- InTaO4 (Cmc21): DFT (r2SCAN) electron band mass 0.49 m₀
- Ru₂CuNiAl₄ (P4mm, #99): DFT (PBEsol) mean density of states in a window of roughly ±0.2 eV centred on E_F 0.555 states/eV per atom, modulus of rigidity (Hill average) 79.12 GPa, Young's modulus E in the Hill approximation 206.8 GPa, elastic constant C11 262.6 GPa, elastic constant C12 117.8 GPa, elastic constant C13 158.4 GPa
- RuCo₅ (P6̄2m, #189): r²SCAN+rVV10 (remark: doubtful) orbital moment of the most magnetic element 0.099 Bohr magnetons
- Co3CuAl2 (P3m1), at 3 GPa: DFT (PBEsol) volume 11.5 Å^3/atom